First-principles data

trigonal ordered Mg0.5Zn0.5S0.5Se0.5 (P3m1), biaxially strained by +2.4% in the (0001) plane, cell otherwise fixed by DFT-PBEsol → ε(0) 9.0
rhombohedral ScBN2 (R3m), same cell size and shape as GaBN2 by DFT-PBEsol → ε(0) 16.7
tetragonal lanthanum oxide fluoride by DFT-PBEsol → ε(0) 14.9
monoclinic Ga3AsP2O12 (C2), biaxial ε∥ = +1.6%, (100) plane by DFT-PBEsol → ε(0) 6.0
cubic rubidium chloride (RbCl) (Pm-3m), biaxial ε∥ = -2.4%, (110) plane by DFT-PBEsol → ε(0) 7.2 [experimental value: unstrained RbCl (NaCl type, Fm-3m): static permittivity = 5]
orthorhombic ordered Ge0.5Si0.5O2 (Cmmm), under 2 GPa pressure by DFT-PBE → ε(0) 13.0
trigonal MgHgZnS3 (P3m1) by DFT-PBEsol (remark: doubtful) → ε(0) 11.6
wurtzite zinc monosulfide by r²SCAN+D3(BJ)-ATM → ε(0) 8.3 [experimental value: ZnS (phase not stated): static permittivity = 8.3 (bulk value)]
AlGaAs2 (P-4m2), +1.6% biaxial strain in the (001) plane, other dimensions held by DFT-PBEsol (remark: doubtful) → ε(0) 14.6
trigonal GaYN2 (P3m1) by DFT-PBE (remark: doubtful) → ε(0) 15.1
orthorhombic InAl2P3 (Pmm2), biaxial ε∥ = -1.2%, (010) plane by DFT-PBE → ε(0) 11.4
orthorhombic dilithium metasilicate (Li2SiO3) (Cmc21) by DFT-PBEsol → ε(0) 6.3 [experimental value: static permittivity = 6.7 (1 kHz to 10 MHz)]
tetragonal GaAl2P3 (I-4m2), biaxially strained by +2% in the (100) plane, cell otherwise fixed by DFT-PBEsol → ε(0) 11.6
orthorhombic ordered Mg0.875Zn0.125O (Cmmm) by DFT-PBEsol → ε(0) 11.2
trigonal AlBN2 (P3m1), biaxial ε∥ = -4.5%, (0001) plane by DFT-PBEsol → ε(0) 9.2
orthorhombic ordered PbZr0.5Ti0.5O3 (Amm2) by DFT-PBE → ε(0) 132.5 [experimental value: PbZr0.5Ti0.5O3 (alloy): static permittivity = 1800]